At the HSE06 hybrid DFT level, the oxygen–hydrogen complex (O_P–H_i) in GaP (gallium phosphide) (charge +1, spin 1/2, about Cs symmetry, nucleus: P with 4 Ga at 2.35 to 2.36 Å, 5.82 Å from the atom with the most spin, mean of 2 alike) (remark: this charge is never the stable one; the isotropic part lacks core polarization) shows a weakest principal phosphorus-31 hyperfine coupling of 30.4 MHz, an intermediate-magnitude principal value of the ³¹P hyperfine tensor of 31.1 MHz and a largest-magnitude principal value of the ³¹P hyperfine tensor of 47.2 MHz.